Simulation summary

| Compound | Theory | Remark | Thermochemical threshold at 0 K [eV] |
|---|---|---|---|
| gas-phase reaction e + RhFCl → RhCl + F⁺ + 2e | PBE0-D3(BJ)//ωB97X-D3(BJ) | not checked against measurements | 21.38 |
| the gas-phase dissociative ionization e⁻ + SiS → Si + S⁺ + 2 e⁻ | PBE0-D3(BJ)//ωB97X-D3(BJ) | not checked against measurements | 16.56 |